First-principles data

PBE predicts that a two-dimensional structure of Br₂Ni (uniaxially strained in-plane by +2%, normal to a shortest lattice vector, remaining dimensions unchanged) has a magnetic moment per atom of 0.67 μB/atom.
PBE predicts that a sheet of HfVSe2Te2 has a magnetic moment per atom of 0.23 μB/atom.
LDA gives ReSbBr (P-6m2) a magnetic moment per atom of 0.13 μB/atom.
LDA (VWN) predicts that gamma-Ni has a magnetic moment per atom of 0.61 μB/atom. Experiment gives it a saturation moment per atom of 0.605 μB (absolute saturation).
LDA gives AgAl₂Co (P4/mmm, no. 123) (ε_[001] = -1%, uniaxial) a magnetic moment per atom of 0.07 μB/atom.
PBEsol predicts that Ba2CoMoO6 (Fm-3m) (at 10 GPa) has a magnetic moment per atom of 0.30 μB/atom.
PBE gives InLa₂Ni₂ (Pbam, no. 55) a magnetic moment per atom of 0.00 μB/atom.
revTPSS gives CsCl-type CoZr a magnetic moment per atom of 0.49 μB/atom.
PBE predicts that Mn2Fe5Co (Amm2) has a magnetic moment per atom of 1.86 μB/atom.
r2SCAN predicts that B₃CdCrO₇ (Cmme, no. 67) has a magnetic moment per atom of 0.00 μB/atom.
r2SCAN gives Cs₃F₆Fe (Fm3̄m, no. 225) a magnetic moment per atom of 0.50 μB/atom.
r2SCAN predicts that LiCoO2 (Fd-3m) has a magnetic moment per atom of 0.00 μB/atom.
r2SCAN+rVV10 predicts that corundum-type Cr₂O₃ (biaxial ε_∥ = -2%, (101̄0) plane) has a magnetic moment per atom of 0.00 μB/atom.
PBEsol predicts that CaZnMnO4 (I4mm) has a magnetic moment per atom of 0.00 μB/atom.
HSEsol gives La2NiO4 (Fmmm) a magnetic moment per atom of 0.00 μB/atom.
HSE06 predicts that rutile VO2 (P42/mnm) has a magnetic moment per atom of 0.33 μB/atom.